Calculated properties

At the DFT (LDA) level, TiPo (space group P63/mmc) shows an electronic density of states near the Fermi level (within about 0.4 eV) of 0.894 states/eV per atom.